- alpha-quartz silicon dioxide, O-Sn pair (O_i–Sn_Si), q = -2: r2SCAN meta-GGA (remark: such values missed their lab check) defect-induced change in the 1s binding energy of one oxygen atom 1.0 Å from the center of the defect (initial-state model, relative to the perfect crystal) -2.93 eV, defect-induced change in the 1s binding energy of one oxygen atom 2.0 Å from the center of the defect (initial-state model, relative to the perfect crystal) -2.96 eV, defect-induced change in the 1s binding energy of one oxygen atom 2.2 Å from the center of the defect (initial-state model, relative to the perfect crystal) -2.62 eV, defect-induced change in the 1s binding energy of one oxygen atom 2.7 Å from the center of the defect (initial-state model, relative to the perfect crystal) -2.29 eV, defect-induced change in the 1s binding energy of one oxygen atom 2.8 Å from the center of the defect (initial-state model, relative to the perfect crystal) -2.20 eV, defect-induced change in the 1s binding energy of one oxygen atom 3.0 Å from the center of the defect (initial-state model, relative to the perfect crystal) -2.26 eV